First-principles data

r2SCAN run on a-InGaZnO4 cooled at a rate of 3 × 10¹² K/s, O atom (bonded to 1 Ga and 3 Zn; 2.31 Å from the defect) at an O vacancy (charge +2; the missing O was bonded to 1 In, 1 Ga and 2 Zn; nearest metals Zn at 2.1 Å, Zn at 2.2 Å, Ga at 2.2 Å, In at 2.3 Å and Ga at 2.9 Å) (remark: not checked against measurements; a learned potential made the glass; without the cell's charged background, about 0.2 eV higher per unit of positive charge; with the core hole its sign may differ) finished: initial-state O 1s binding energy relative to the average for oxygen in the defect-free film = 0.94 eV, initial-state contribution to the O 1s binding energy shift, referenced to the same atom with no defect present = 0.67 eV